First-principles data

compound, case, method, remark, result
NH₃* → NH₂* + H* on Ru(0001) precovered with 11.8 F/nm², 1.02 nm² surface supercell, rev-vdW-DF2, not checked against measurements, reaction energy (each species adsorbed separately) 1.66 eV
splitting of surface-bound SiHCl₃ into surface-bound SiHCl₂ and Cl on the Ni/Si-terminated (111) face of NiSi already carrying 1.7 CH₂CHCH₂ adsorbates per square nanometer, 1.16 nm² surface supercell, r²SCAN+rVV10//rev-vdW-DF2, not checked against measurements, reaction energy (each species adsorbed separately) -1.65 eV
F-covered Re(0001) (3.8 F atoms per nm² on the terrace), "etch step *ReF4 + *F → ReF5(g) (the Re is an adatom, and takes F from the terrace), surface unit cell of 1.05 nm²", r²SCAN+rVV10, not checked against measurements, "reaction energy (to the adsorbed products, before desorption) 0.96 eV; reaction energy (to the adsorbed product in its lowest form found) 0.24 eV"
the reaction CH2NH* → CH2* + NH* on Si/Ti-terminated Ti5Si3(0001), -, r²SCAN+rVV10//rev-vdW-DF2, "not checked against measurements; run without spin, with rev-vdW-DF2's change with spin added; the program warned about an electronic state", reaction energy (each species adsorbed separately) -1.79 eV
"a-SiO₂ surface, OH coverage 4.1 nm⁻²", "reaction O-H* + O-V(NMe2)3* → (O)2V(NMe2)2* + HNMe2 (later ligand exchange; following O-H* + V(NMe2)4 → O-V(NMe2)3* + HNMe2; the grafted V is bonded to one O of the surface), surface cell area 1.45 nm²", r²SCAN+rVV10, not checked against measurements; one patch of a glass that a learned potential made, "reaction energy (to the separated products) 0.69 eV; reaction energy (to the separated products, at the best site found) 0.52 eV; reaction energy (to the adsorbed products, before desorption) -0.05 eV; desorption energy of the gaseous product 0.74 eV"
clean Si(001)-(2×1) surface, "reaction H2Se(g) → SeH* + H* (dissociative adsorption) at facing atoms of two dimer rows (bare Si and bare Si), surface cell area 2.36 nm²", HSE06-D3(BJ)//r²SCAN+rVV10, "not checked against measurements; a state with two lone dangling bonds may have a lower, spin-polarized form", reaction energy (from the separated reactants to the product) -2.50 eV
CH₂CHCCCHCHC* dissociation to CHCHCCCHCHC* + H* at the (100) surface of iridium, -, rev-vdW-DF2, not checked against measurements, reaction energy (each species adsorbed separately) -0.30 eV
Si₂N₂O (amorphous), "reaction Si-N + H2S → Si-SH + H-N of one molecule with one Si-N bond, cleavage of one 1.72 Å bond selected for a low-lying TS, attacked Si coordinated to 1 O and 3 N, departing N to 3 Si at 87° and 122° relative to the cleaved bond", r²SCAN on r²SCAN+rVV10 geometries, the same calculation in r2SCAN+rVV10 missed its lab check on reaction energies; a learned potential made the glass; the attacked bond doesn't fully break, "reaction energy (from the free gas and the empty glass, negative if favourable) 1.22 eV"
Ge(111) with a single hydrogen atom chemisorbed on each first-layer germanium atom, "etch step (*Ge)Ge(OH)3 + H2O(g) + NH3(g) → *GeH + Ge(OH)4(g) + NH3(g) (H2O breaking the last Ge-Ge back bond, with NH3 as the proton's relay; once the site has reacted with 2 H2O), 1.25 nm² supercell", HSE06-D3(BJ)//r²SCAN+rVV10 with a ωB97M-V cluster correction, not checked against measurements; may include the relief of strain in an etched pit, "reaction energy (from the separated reactants to the separated products) -0.07 eV; reaction energy (from the separated reactants to the adsorbed products, before desorption) -0.78 eV; desorption energy of both gaseous products 0.71 eV"
CH₃OH* → CH₂OH* + H* on Rh(111) precovered with 11.9 O/nm², 1.01 nm² surface supercell, r²SCAN+rVV10//rev-vdW-DF2, "not checked against measurements; the layer rearranges into a higher form than its reference, and a lower one may exist; the slab's lower magnetic state isn't used", reaction energy (each species adsorbed separately) 0.74 eV
unpassivated 4H-SiC(112̄0), "etch step CH2F2(g) → CH2 (on 1 Si) + 2 F (each on 1 Si) (CH2F2 breaking its C-F bond), surface unit cell of 1.07 nm²", HSE06-D3(BJ)//r²SCAN+rVV10, not checked against measurements; its electronic state is in doubt, reaction energy (from the separated reactants to the product) -3.19 eV
reaction AlCpCl* → AlCl* + (Cp)* on Al-terminated NiAl(100), -, r²SCAN+rVV10//rev-vdW-DF2, "this method puts whole depositions too far uphill; an adsorbate's ring lies on the surface, and has nearly left its metal", reaction energy (each species adsorbed separately) -0.84 eV
decomposition of H₂O* to OH* + H* on the (110) surface of molybdenum precovered with ethylbenzene at 1.7 molecules per square nanometer, "1.75 nm² cell, PhEt: ethylbenzene", optB88-vdW//rev-vdW-DF2, not checked against measurements; the search may have missed a lower arrangement of the layer, reaction energy (each species adsorbed separately) -1.39 eV
reaction Al(iPr-amd)Cl* → Al(iPr-amd)* + Cl* on Al/Cu-terminated η2-CuAl(001) (axes b < c < a), "iPr-amd: N,N'-diisopropylacetamidinate", rev-vdW-DF2, this method puts whole depositions too far uphill, reaction energy (each species adsorbed separately) 0.73 eV
reaction between surface-bound Al(C₂H₅) and H that leaves Al and C₂H₆ adsorbed on a Ni₂Al₃(101̄1) surface terminated by aluminum, -, RPBE//rev-vdW-DF2, this method puts whole depositions too far uphill, reaction energy (each species adsorbed separately) 0.12 eV
pristine MgO(100) surface, "ligand transfer O* + POCl3 → O-POCl2* + Cl*, which hands Cl to a top Mg atom (originally bonded to 5 O), surface unit cell of 1.41 nm²", rev-vdW-DF2//r²SCAN+rVV10, not checked against measurements, reaction energy (from the separated reactants to the product) -1.39 eV